Ba8Te2SeSI4 (space group Immm, #71) by PBEsol → density of states within about 0.4 eV of the Fermi energy 0.380 states/eV per atom, ΔH_mix relative to Ba4TeSI2 (Cmmm) and Ba4TeSeI2 (Cmmm) 0.470 meV atom⁻¹
AuCu2 (space group P63/mmc), neutral C interstitial, 36-atom cell by r²SCAN+SOC → density of states within about 0.4 eV of the Fermi energy 0.310 states/eV per atom